Calculated properties

a mean-field microkinetic model on rev-vdW-DF2 (worse than guessing on published processes) predicts that the thermal ALD cycle WBr5 / purge / SiH4 / purge for W on W(110) (doses: 10 Pa for 2 s then 100 Pa for 10 s, with 5 s purges) (remark: this model missed its lab check; by-products leave only because the model's crowding weakens their binding; self-limited growth) has a net W GPC at 200 °C of 7.1 atoms/nm², a net W GPC at 300 °C of 9.4 atoms/nm² and a net W GPC at 400 °C of 10 atoms/nm².